With r²SCAN, we obtain for intermetallic CaPd4Sn12 (Im-3, No. 204) a volume of 24.9 Å³ per atom.

With r²SCAN+U, we obtain for FeH2P3O10 (P21/c, No. 14) a volume of 11.7 Å³ per atom.

With r²SCAN+rVV10, we obtain for MgRb2GeTe4 (I-42m, No. 121) a volume of 34.6 Å³ per atom.

Calculations on PbZrCl6 (lead zirconium chloride) (C2/m, No. 12) with r²SCAN+rVV10 yield a volume of 28.5 Å³ per atom.